Calculated properties

We ran DFT-r2SCAN on a Ga atom (bonded to 5 O; 2.85 Å from the defect) at interstitial H (charge -1; as a hydroxyl; nearest metals Zn at 2.6 Å, In at 2.8 Å, Ga at 2.9 Å, Ga at 2.9 Å and In at 3.1 Å) in low-density a-InGaZnO4 (ρ = 5.53 g/cm³) (remark: not checked against measurements; a learned potential made the glass; it may ionize in a larger cell; metals trap two of the electrons, and in HSE06 such forms are almost never as stable as charge +1; without the cell's charged background, about 0.2 eV higher per unit of positive charge; with the core hole its sign may differ) and found that its initial-state Ga 1s binding energy relative to the average for gallium in the defect-free film is -0.54 eV and its change in the atom's initial-state Ga 1s binding energy on introducing the defect is 0.11 eV.